Calculated properties

Formula	Symmetry	System	Method	Remark	E_terrace − E_step (total energies at the most stable site of each kind, positive if the step is preferred) [eV]	Step energy change Δβ per unit length (Ag moved from terrace to step) [meV/Å]	Base-10 logarithm of the occupation of the most favourable step site relative to the most favourable terrace site (dilute Boltzmann approximation, 25 °C)	Base-10 logarithm of the occupation of the most favourable step site relative to the most favourable terrace site (dilute Boltzmann approximation, 200 °C)	Base-10 logarithm of the occupation of the most favourable step site relative to the most favourable terrace site (dilute Boltzmann approximation, 400 °C)
Cu	Fm-3m, No. 225	Ag solute atom at the (100) surface, Ag line density of one atom per 7.6 Å of ledge, unreconstructed vicinal (9 -1 1) face with ledges along [011] and terraces 11.4 Å across	RPBE on rescaled PBEsol geometries	not checked against measurements; the binding is too near zero to tell its sign	0.05	-7	0.9	0.6	0.4